{"formula": "reaction Ir(C2H4)2(acac)* → Ir(C2H4)2* + acac* on Ir(111) precovered with 5.0 C2H5 per nm²", "case": "1.61 nm² cell, acac: acetylacetonate", "xc": "RPBE//rev-vdW-DF2", "remark": "the barrier may be too high, as the path starts above the reactants' lowest state; DFT didn't follow the whole path", "apparent activation barrier, referenced to the gas-phase reactant [eV]": 5.67}
{"formula": "Ge(110) surface with each topmost Ge atom bonded to one H atom", "case": "etch step (*Ge)(*GeH)2GeCl + Cl2(g) → (*Ge)(*GeH)GeCl2 + *GeHCl (Cl2 breaking the Ge-Ge chain bond), 1.36 nm² surface cell", "xc": "RPBE//r2SCAN+rVV10", "remark": "not checked against measurements; a ligand bridges two atoms, which the equation doesn't show; other bonds change too", "reaction energy from separated reactants to product [eV]": -0.66}
{"formula": "sphalerite-type AlN with Sr and Ti occupying 12.5% and 12.5% of the cation sublattice, respectively", "case": "zero stress, one Al₃₆Sr₆Ti₆N₄₈ special quasirandom structure (SQS)", "xc": "r2SCAN+rVV10", "CN_eff(N)": 3.5, "mean bond length of nitrogen atoms [Å]": 1.916}
{"formula": "am-Ga₂O₃", "case": "Ga atom (bonded to 4 O; 3.76 Å from the defect) at an O vacancy (charge 0; the missing O was bonded to 3 Ga; nearest metals Ga at 1.6 Å, Ga at 1.6 Å, Ga at 2.7 Å, Ga at 3.1 Å and Ga at 3.6 Å)", "xc": "r2SCAN meta-GGA", "remark": "such values missed their lab check; a learned potential made the glass", "⁷¹Ga quadrupole coupling C_Q (eQV_zz/h) [MHz]": 21.9, "electric-field-gradient (EFG) asymmetry η": 0.42}
{"formula": "(1̄11)-oriented monoclinic ZrO₂ with a bare surface", "case": "band of the symmetric C-H stretch of CH3 bonded to N (one mode per cell) at the reacting site after the step SiMe3(NMe2) → SiMe3* + NMe2*, cell area 1.3 nm²", "xc": "rev-vdW-DF2", "remark": "the product may have lower forms", "⟨d⟩ of the stretching bonds [Å]": 1.109}
{"formula": "amorphous Ga-Zn oxide (Ga:Zn = 1:1)", "case": "Ga atom (bonded to 4 O; 3.85 Å from the defect) at interstitial H (charge -1; as a hydroxyl; nearest metals Zn at 2.5 Å, Zn at 2.6 Å, Zn at 3.0 Å, Ga at 3.0 Å and Zn at 3.2 Å)", "xc": "HSE06 on r2SCAN geometries", "remark": "such values missed their lab check; a learned potential made the glass; metals trap two of the electrons", "⁷¹Ga quadrupole coupling C_Q (eQV_zz/h) [MHz]": 6.7}
{"formula": "interstitial H in amorphous In-Hf oxide (In:Hf = 5:1)", "case": "155-atom sample no. 1", "xc": "r2SCAN + transition-state theory", "remark": "a learned potential made the glass; the activation energy is too high, to judge by measurements on In-Ga-Zn oxides", "Ea of defect diffusion in charge state +1, 100–400 °C [eV]": 1.25, "log10 D0 (cm²/s), q = +1, 100–400 °C": -1.3}
{"formula": "the gas-phase ligand exchange HfHCl3 + SiH4 → HfH2Cl2 + SiH3Cl", "xc": "CCSD(T)//ωB97X-D3(BJ)", "remark": "not checked against measurements; the saddle lies below the separated products; its basis overbinds saddles with such heavy atoms, so the barrier is probably too low", "enthalpic barrier at 298 K from infinitely separated reactants along the singlet reaction path [kJ/mol]": 104.3}